Computed values

| formula | symmetry | case | method | remark | result |
|---|---|---|---|---|---|
| NbPtGa | F-43m | - | SCAN | - | mean atomic volume 17.8 A^3/atom |
| MgCd4S5 | R3m | -3.6% biaxial strain in the (11-20) plane | PBE0 | - | computed VBM–CBM gap 2.99 eV |
| Ni3As2O8 | P-1 | - | PBEsol | - | lowest zone-center optical phonon frequency (negative if imaginary) 106.1 cm-1 |
| BaFe2C2 | I4/mmm | +3% biaxial (001) strain at constant perpendicular cell length | SOGGA | - | density of electronic states g(E) within roughly 0.2 eV on either side of the Fermi level 0.528 states/eV per atom; energy relative to the unstrained structure 29.43 meV per atom; average in-plane stress (σxx + σyy)/2 (tensile > 0) 11.26 GPa |
| B3N2P | I-4m2 | - | LDA | - | Debye temperature derived from elastic moduli 1481 K |
| BaZnSi3 | I4mm | - | PBEsol | - | electron-phonon resistivity at 300 K 16.4 μΩ·cm |
| MgTi2Rh3 | P4/mmm | - | optB88-vdW | - | mean atomic volume 15.0 A^3/atom |
| beta-lead dioxide | - | +2.4% biaxial (100) strain at constant perpendicular cell length | vdW-DF3-opt1 | - | energy relative to the unstrained structure 14.44 meV per atom; average in-plane stress (σxx + σyy)/2 (tensile > 0) 6.554 GPa |
| ordered BaYAgSe0.5S2.5 | Cm | - | r2SCAN+SOC | doubtful: it includes the strain energy of another functional's geometry | formation energy per atom -1.89 eV/atom |
| ScRhCu2 | P4/mmm | - | PBEsol | - | mean atomic volume 13.7 A^3/atom |
| Ga2AlP2N | I-4m2 | - | PBEsol | - | formation energy per atom -0.34 eV/atom |
| Cu2Tl2STe3 | C2 | - | MACE-MPA-0 (machine-learned potential) | - | Hill-averaged shear modulus GH 12.64 GPa; polycrystalline Young's modulus (Hill) 34.25 GPa; Voigt-Reuss-Hill Poisson ratio ν_VRH 0.354; longitudinal acoustic velocity (polycrystalline average) 2.908 km/s; transverse elastic wave velocity in the polycrystal 1.381 km/s; Debye temperature derived from elastic moduli 149.2 K |
| CuGaCl4 | I-4 | - | r2SCAN | doubtful: it relaxed to a cell whose proportions differ from the given one's by over 8% | formation energy per atom -1.10 eV/atom |
| Sr2BiH2 | I4/mmm | at the lattice parameters of Sr2BiF2 | SevenNet-0 (machine-learned potential) | - | lowest zone-center optical phonon frequency (negative if imaginary) 67.20 cm-1 |
| Al2CO | P-4m2 | - | r2SCAN | - | formation energy per atom -1.47 eV/atom |
| Ge2SiC | P3m1 | - | PBEsol+D3 | - | density of electronic states g(E) within roughly 0.4 eV on either side of the Fermi level 0.153 states/eV per atom |